DFT results

reaction Mo(CH3NCH2)(N(CH3)2)* → Mo(N(CH3)2)* + CH3NCH2* on Mo(321); RPBE//rev-vdW-DF2 (remark: this method puts whole depositions too far uphill); reaction energy (each species adsorbed separately) -0.06 eV
reaction Al(Me-amd)(CH3)* → Al(CH3)* + Me-amd* on Ru(0001), Me-amd: N,N'-dimethylacetamidinate; rev-vdW-DF2 (remark: this method puts whole depositions too far uphill); reaction energy (each species adsorbed separately) 0.10 eV